When the exchange reaction Ni(CH$_3$)Cl(g) + Al(CH$_3$)$_3$(g) → Ni(CH$_3$)$_2$(g) + Al(CH$_3$)$_2$Cl(g) is calculated with PBE0-D3(BJ)//ωB97X-D3(BJ) (remark: not checked against measurements), the enthalpy of the transition state at 298 K relative to the separated reactants for step 2 of 2 on the triplet pathway is -36.5 kJ/mol.

We ran LDA on a bilayer of GaSe-type GaInSe2 (Se-Ga-In-Se from the bottom) on ZrSe2 sliding from AbC AbbA to AbC BccB stacking (sites lettered from the bottom, anions in capitals, strained to a common lattice) (remark: not checked against measurements) and found that its peak interlayer shear stress (out of AbC AbbA stacking) is 575 MPa.

When solid BiGa(tBu)3(Et)3 (molecular solid, P21/c, 4 f.u. per primitive cell) is calculated with rev-vdW-DF2, the d$_{avg}$(Ga–C) is 2.054 Å, the d$_{avg}$(Bi–C) is 2.283 Å, the d$_{avg}$(Bi–Ga) is 2.948 Å, the closest approach of carbon and hydrogen atoms in different molecules is 2.76 Å, the minimum intermolecular H–H distance is 2.23 Å and the minimum intermolecular C–C distance is 3.72 Å.

When the product complex of the gas-phase ligand exchange Ir(Me-amd)(CO)2 + AlH3 → IrH(CO)2 + AlH2(Me-amd) (singlet; Me-amd: N,N'-dimethylacetamidinate) is calculated with ωB97X-D3(BJ), the Al-N bond distance (bond that forms during the reaction) is 1.92 Å and the Al–N Mayer BO (bond made in the reaction) is 0.75.

We ran LAK on r2SCAN geometries on MgZnO$_2$ (Pmc21) with 6.25% of the Zn sites occupied by Si (1.3×10²¹ cm⁻³) (ordered-alloy model without spin-orbit coupling, periodic arrangement of neutral dopant atoms, undoped bulk r2SCAN cell dimensions) (remark: not checked against measurements) and found that its free electrons per dopant is 2.

When an additional Cl atom in a-Ta$_4$N (single cell, most stable site, neighbours Ta 2.43, 2.46, 2.68, 2.76, 2.78 Å) is calculated with r²SCAN (remark: a most stable site has a host atom moved to another place, and a lower one may have been missed; a learned potential made the glass), the vibration frequency of the softest of the three chlorine modes in a static host is 139 cm⁻¹, the Cl vibrational frequency (host atoms fixed, middle of three modes) is 195 cm⁻¹ and the ν$_{max}$ of the three Cl modes (host fixed) is 361 cm⁻¹.

When intermediate no. 3 in the aqueous reaction of the HF$_2$⁻ anion that cleaves the Si-N bond of Si(NHSiH$_3$)$_2$(NH$_2$)-NHSiH$_3$, a silicon-nitride cluster model (3 further explicit waters, etchant at 1 mol/L, associative path; at this point: adduct) is calculated with B3LYP-D4/C-PCM, the Si–N(leaving group) distance is 1.853 Å and the entering group–reaction centre–leaving group bond angle is 89 °.

We ran r2SCAN + one-dimensional multiphonon theory with HSE06 coupling on Pt$_{\mathrm{Zr}}$ in m-zirconium(IV) oxide (total magnetization (μB): 1 for q = -3, 0 for q = -4, metastable minimum for q = -4) (remark: one charge is never the lowest (negative U); it has rearranged away from the named sites; the repulsion is overstated; such values missed their lab check badly, and real capture can be far faster) and found that its direct multiphonon electron capture cross-section at room temperature, charge state -3 is 1.5e-23 cm².

When P-doped ZnO (P63mc, 6.25% of Zn sites substituted, 2.6×10²¹ cm⁻³) (q = 0 dopants in a periodic supercell, undoped-host r2SCAN lattice parameters, site symmetry C$_s$, scalar-relativistic) is calculated with LAK on r2SCAN geometries (remark: the same calculation in HSE06 missed its lab check), the conductivity effective mass along c (pristine host, rigid-band model, same electron density) is 0.567 m₀ and the free-carrier optical mass for light polarized perpendicular to c (rigid-band host, equal electron concentration) is 0.586 m₀.

We ran G0W0@ωB97X-D3(BJ)//ωB97X-D3(BJ) on gaseous Se(SiMe3)2 (name: bis(trimethylsilyl)selenium) (remark: not checked against measurements) and found that its E$_B$ of occupied level 12 (numbered from the HOMO, degenerate levels grouped) is 20.7 eV, its E$_B$ of occupied level 13 (numbered from the HOMO, degenerate levels grouped) is 22.1 eV, its E$_B$ of occupied level 14 (numbered from the HOMO, degenerate levels grouped) is 23.0 eV and its E$_B$ of occupied level 15 (numbered from the HOMO, degenerate levels grouped) is 23.0 eV.

When CuScP$_2$Se$_6$ monolayer, CuInP$_2$S$_6$ structure type (with the ferroelectric distortion removed, cell fully relaxed) is calculated with r²SCAN (remark: not checked against measurements), the energy difference ΔE vs. the polar structure is 97.07 meV per 10-atom cell.

We ran HSE06 on r2SCAN geometries on an O atom (neighbours Ga at 1.85 Å (which has 4 O), Ga at 1.88 Å (4 O), Ga at 1.88 Å (2 O); 2.6 Å from the defect) at an O vacancy holding one H (charge 0; as H on metal; the missing O was bonded to 3 Ga; nearest metals Ga at 1.9 Å, Ga at 2.2 Å, Ga at 2.3 Å, Ga at 3.0 Å and Ga at 3.5 Å) in Ga$_2$O$_3$ in the amorphous phase (remark: a learned potential made the glass; this form is never the stable one in HSE06) and found that its s contribution to the local spin moment in the PAW sphere is 0.009 electrons and its p-orbital spin population in the atom's PAW sphere is 0.044 electrons.

When the surface reaction CH$_3$CH(CH$_3$)OH_ads → CH$_3$C(CH$_3$)OH_ads + H_ads on Ru(0001) with 11.8 × 10¹⁴ cm⁻² of preadsorbed F (periodic surface cell of 1.02 square nanometres) is calculated with harmonic transition-state theory on rev-vdW-DF2 (remark: this method missed its lab check on clean surfaces' barriers; the barrier may be too high, as the path starts above the reactants' lowest state; the barrier may be too low, as DFT didn't follow the whole path; may be too fast, as any rise to the separated fragments isn't counted), the base-10 logarithm of the forward reaction rate constant in s⁻¹ at 200 °C is 0.1, the base-10 logarithm of the forward reaction rate constant in s⁻¹ at 300 °C is 2.3 and the base-10 logarithm of the forward reaction rate constant in s⁻¹ at 400 °C is 4.0.

When the surface reaction MoI$_4$_ads → MoI$_3$_ads + I_ads on Mo(110) with 10.7 × 10¹⁴ cm⁻² of preadsorbed Si (periodic surface cell of 1.12 square nanometres) is calculated with harmonic transition-state theory on optB88-vdW//rev-vdW-DF2 (remark: the same calculation in rev-vdW-DF2 missed its lab check on clean surfaces' barriers; an adsorbed state may be short-lived; may be too fast, as any rise to the separated fragments isn't counted), the base-10 logarithm of the forward reaction rate constant in s⁻¹ at 200 °C is 11.9, the base-10 logarithm of the forward reaction rate constant in s⁻¹ at 300 °C is 12.0 and the base-10 logarithm of the forward reaction rate constant in s⁻¹ at 400 °C is 12.1.

When the H$_{\mathrm{i}}$–H$_{\mathrm{i}}$ pair in cubic boron nitride (charge 0, C3v symmetry, local vibrational mode: the 2nd highest of 3, mainly a stretch of B-H) is calculated with PBEsol at r2SCAN's lattice, the harmonic frequency ω is 3124 cm⁻¹.

When a gain peak (mostly the O-H stretch of OH bonded to three La) in the infrared difference spectrum (after less before, reacting groups only, field normal to the surface, 20 cm-1 line width) of the step O-H* + MoO2Cl2 → O-MoO2Cl* + HCl on hydroxylated hexagonal La2O3(0001), with 10.0 OH per nm² (1.2 nm² cell) is calculated with r2SCAN+rVV10 (remark: such values missed their lab check in r2SCAN+rVV10; one of several forms of this termination; the product may have lower forms), the harmonic frequency ω is 3795 cm⁻¹.